Q: What does r2SCAN+rVV10 give for Si in place of Hf paired with a vacancy of O at the 180° domain wall on (010) in polar orthorhombic (Pca21) HfO2 (with the tetragonal pattern kept and the polar layers in register, charge 0, defect at (0, 0, 0) and (0.25, -0.25, 0.25) of the non-polar parent's cell, 3-fold O site, one defect per 53 Å² of wall, wall moving with oxygen staying in its cation tetrahedron) (remark: not checked against measurements; the defect partly reverses its neighbours; the wall slides freely from some places; only estimated from the clean wall's barrier)?
A: The E$_{a}$ for domain-wall motion past the defect (overall, easy direction) is 1.243 eV and the overall migration barrier of the domain wall past the defect in the harder direction is 1.536 eV.

Q: What does PBEsol on r2SCAN+rVV10 geometries give for Al_Zr at the 180° domain wall on (100) in polar orthorhombic ZrO$_{2}$ (space group Pca2_1) (DW type: tetragonal pattern conserved with no polar-layer offset, charge: -1, defect position in nonpolar parent cell: (0, 0, 0), DW area per defect: 51 Å², DW motion: O stays in its cation tetrahedron) (remark: not checked against measurements; the fixed cell favours places midway through a step; depends on the cell's width; uncorrected for its images' field, which can attract the wall)?
A: The E$_{a}$ for domain-wall motion past the defect (overall, easy direction) is 0.295 eV and the overall migration barrier of the domain wall past the defect in the harder direction is 0.301 eV.